| compound | symmetry | method | result |
|---|---|---|---|
| PtRu2N10H30Cl10 | C2/m | r²SCAN+rVV10 | volume magnetization μ0M 0.041 T |
| CuCePbS4 | P2_1/m | DFT-r2SCAN | maximum spin moment within an atomic sphere 0.23 μB |
| BiHf2P | P6_3/mmc | DFT-r2SCAN | abs. cross section per particle volume (small sphere in water, 400–700 nm) 12 μm²/μm³; abs. cross section per particle volume (small sphere in water, 700–1350 nm) 5.6 μm²/μm³ |
| sodium magnesium phosphate (NaMgPO4) | Pnma | DFT-HSE06 | calculated band gap 6.91 eV |
| ZrTiGa2 | Pmmm | DFT-r2SCAN | ε′(633 nm) 0.95; imaginary part of the dielectric function at 633 nm 20 |
| Zn2Ta | Fd-3m | DFT-r2SCAN | mean Bader charge on tantalum atoms 0.63 e; mean Bader charge on zinc atoms -0.31 e |
| Ti8Si2C3N3 | P-3m1 | DFT-r2SCAN | CIE L* 80; a* (CIELAB colour) 0.00; CIE 1976 b* coordinate 10; C* 10 |
| ordered CuTe0.5S1.5 | Cc | DFT-r2SCAN | slope of Eg versus pressure 2.4 meV/GPa; calculated derivative of the band gap with respect to ln V -0.13 eV; modulus of hydrostatic compression 54.0 GPa |
| Sn2CoY6 | Imm2 | DFT-r2SCAN | logarithmic volume derivative of the magnetic moment 0.80; modulus of hydrostatic compression 58.7 GPa |
| Ag2La2O2TeS | P4mm | DFT-r2SCAN | ΔHf -2.16 eV per atom |
| C12H8Br2CoN4 | Pnnm | r²SCAN+rVV10 | Co 3d orbital occupancy per atom 7.3; mean energy of the filled cobalt 3d states measured from the valence band edge -2.02 eV; C 2p orbital occupancy per atom 2.6; mean energy of the filled carbon 2p states measured from the valence band edge -5.76 eV; N 2p orbital occupancy per atom 3.4; mean energy of the filled nitrogen 2p states measured from the valence band edge -4.38 eV |
| GdLa3O | Pm-3m | r²SCAN+rVV10 | shear modulus 28.6 GPa; modulus of elasticity in tension 72.0 GPa; ν 0.26; density 7.08 g/cc; modulus of hydrostatic compression 50.0 GPa; universal elastic anisotropy index 0.52 |